Computed values

transition-state theory on optB88-vdW//r²SCAN+rVV10 (no better than guessing on published processes) gives the initial uptake of tricarbonyl(trimethylenemethane)ruthenium with no inhibitor on bare Ru(0001) versus 4H-SiC(0001), with one H on each top Si atom (10 Pa precursor partial pressure) (remark: r2SCAN+rVV10 missed its lab check on sticking probabilities; first steps on ideal surfaces, not a film's selectivity; this approach missed its lab check on selectivity; uptake on Ru(0001) may be too high) a log10 of the uptake rate on Ru(0001) over that on H-terminated SiC at 150 °C of 19.6, a log10 of the uptake rate on Ru(0001) over that on H-terminated SiC at 250 °C of 16.4 and a log10 of the uptake rate on Ru(0001) over that on H-terminated SiC at 350 °C of 14.2.